First-principles data

## HCOOH* dissociation into HCO* and OH* on Mo(110) with 1.7 preadsorbed C6H6 per nm², simulation cell of 1.75 nm² in the surface plane
harmonic transition-state theory on rev-vdW-DF2 results
remark: this method missed its lab check on clean surfaces' barriers; any barrier to entering the layer is left out
log10(reaction probability per collision from the gas) at 300 °C, site blocking by the layer ignored: 0.0

## reaction CoCp(CO)2* → Co(CO)2* + (Cp)* on Si-terminated CoSi2(111) precovered with 8.1 Cl per nm², simulation cell of 1.49 nm² in the surface plane
harmonic transition-state theory on RPBE//rev-vdW-DF2 results
remark: the surface itself rearranges; a lower path may have been missed; only an estimate, as no saddle converged; may be too fast, as any rise to the separated fragments isn't counted; DFT didn't follow the whole path
log10(reaction probability per collision from the gas) at 300 °C, site blocking by the layer ignored: -25.6

## dissociation of adsorbed Ru(CH2CHCHCH2)(CO)3 into adsorbed Ru(CH2CHCHCH)(CO)3 and H on O-precovered Ru(0001) (10.1 O atoms per nm²), simulation cell of 1.59 nm² in the surface plane
harmonic transition-state theory on optB88-vdW//rev-vdW-DF2 results
remark: the same calculation in rev-vdW-DF2 missed its lab check on clean surfaces' barriers; may be too fast, as any rise to the separated fragments isn't counted
log10(reaction probability per collision from the gas) at 300 °C, site blocking by the layer ignored: -3.7

## the reaction (CH3)2NNH2* → N(CH3)2* + NH2* on Ir(111) precovered with 3.1 acac per nm², 1.61 nm² cell, acac: acetylacetonate
harmonic transition-state theory on r2SCAN+rVV10//rev-vdW-DF2 results
remark: the same calculation in rev-vdW-DF2 missed its lab check on clean surfaces' barriers; the layer has a lower arrangement that the search missed; the layer rearranges into a higher form than its reference, and a lower one may exist; the search may have missed a lower arrangement of the layer; any barrier to entering the layer is left out; may be too fast, as any rise to the separated fragments isn't counted
log10(reaction probability per collision from the gas) at 300 °C, site blocking by the layer ignored: -1.5

## reaction SiH3Cl* → SiH2Cl* + H* on Si-terminated NbSi2(10-12) precovered with 3.9 N(CH3)2 per nm², simulation cell of 1.53 nm² in the surface plane
harmonic transition-state theory on rev-vdW-DF2 results
remark: this method missed its lab check on clean surfaces' barriers; the layer rearranges into a higher form than its reference, and a lower one may exist; any barrier to entering the layer is left out
log10(reaction probability per collision from the gas) at 300 °C, site blocking by the layer ignored: -2.1

## dissociation of adsorbed NH3 into adsorbed NH2 and H on F-precovered Rh(111) (11.9 F atoms per nm²), simulation cell of 1.01 nm² in the surface plane
harmonic transition-state theory on optB88-vdW//rev-vdW-DF2 results
remark: the same calculation in rev-vdW-DF2 missed its lab check on clean surfaces' barriers; any barrier to entering the layer is left out
log10(reaction probability per collision from the gas) at 300 °C, site blocking by the layer ignored: -6.5

## surface reaction WOF4_ad → WOF3_ad + F_ad on Si-terminated WSi2(112) (tetragonal phase) in the presence of 5.6 coadsorbed I per nm², simulation cell of 1.24 nm² in the surface plane
harmonic transition-state theory on RPBE//rev-vdW-DF2 results
remark: the layer has a lower arrangement that the search missed; the surface itself rearranges; the layer rearranges into a higher form than its reference, and a lower one may exist; may include a further rebuilding of the surface; may be too fast, as any rise to the separated fragments isn't counted
log10(reaction probability per collision from the gas) at 300 °C, site blocking by the layer ignored: -21.9

## the reaction CO2* → CO* + O* on Si-terminated tetragonal MoSi2(112) precovered with 7.3 O per nm², 1.24 nm² cell
harmonic transition-state theory on RPBE//rev-vdW-DF2 results
remark: the layer has a lower arrangement that the search missed; the surface itself rearranges; counts from the reactant's rearranged layer; the top may be too high, as its layer is in a higher form than the reactant's; may include a further rebuilding of the surface; any barrier to entering the layer is left out; only an estimate, as no saddle converged
log10(reaction probability per collision from the gas) at 300 °C, site blocking by the layer ignored: -14.1